{"compound": "BiSnPd2In", "space_group": "#12", "method": "DFT-r2SCAN", "volume [Å3/atom]": 22.6}
{"compound": "AgLiSb2O4", "space_group": "#6", "method": "DFT-PBEsol", "volume [Å3/atom]": 15.1}
{"compound": "TlFe2S2", "space_group": "#139", "method": "DFT-r2SCAN", "volume [Å3/atom]": 17.4}
{"compound": "Ba3AlO", "space_group": "Pm-3m", "method": "PBEsol+D3", "volume [Å3/atom]": 31.2}